When hexagonal Ti4AsN2S (P-6m2, No. 187) is calculated with DFT (r2SCAN), the length of lattice vector a is 3.188 Å, the unit-cell edge length c is 11.33 Å, the volumetric mass density is 5.434 g cm⁻³ and the nearest-neighbor distance averaged over all atoms is 2.232 Å. We ran DFT (r2SCAN) on InCu (P63/mmc) (at 5 GPa) and found that its length of lattice vector a is 4.113 Å, its unit-cell edge length c is 4.820 Å, its volumetric mass density is 8.387 g cm⁻³, its nearest-neighbor distance averaged over all atoms is 2.537 Å, its shortest Cu–neighbor distance in the first coordination shell is 2.410 Å and its distance from copper to the furthest atom in its first coordination sphere is 2.663 Å. We ran r2SCAN+D3(BJ) on trigonal Pt3SSe5 (P3m1, No. 156) and found that its length of lattice vector a is 3.697 Å, its unit-cell edge length c is 15.67 Å, its volumetric mass density is 9.059 g cm⁻³ and its nearest-neighbor distance averaged over all atoms is 2.489 Å. We ran DFT (r2SCAN) on monoclinic Sr2HgO2Cl2 (C2/m, No. 12) (+1% biaxial strain in the (001) plane) (remark: doubtful: two programs disagree under PBEsol) and found that its length of lattice vector a is 12.03 Å, its shortest Hg–neighbor distance in the first coordination shell is 1.991 Å and its distance from mercury to the furthest atom in its first coordination sphere is 1.991 Å.